Calculated properties

According to r2SCAN-D4//ωB97X-D3(BJ), the reactant complex of the gas-phase abstraction Ni(dmap)2 + OH → Ni(CH3N(CH2)CH2CH(CH3)O)(dmap) + H2O (doublet; dmap: 1-dimethylamino-2-propoxide) (remark: not checked against measurements) has an enthalpy at 298 K relative to the separated reactants of -186.3 kJ/mol.